{"formula": "AsIZn₂", "sg": "I4̄2d", "case": "carriers: holes, per-atom: 0.05", "xc": "PBEsol", "superconducting T_c at 0.05 holes/atom [K]": 0.6, "critical temperature for superconductivity in anisotropic theory under p-type doping of 0.05 holes per atom [K]": 0.7, "e-ph coupling parameter with 0.05 electrons removed per atom": 0.45, "logarithmically averaged phonon frequency ω_ln for hole doping of 0.05 per atom [meV]": 8.6}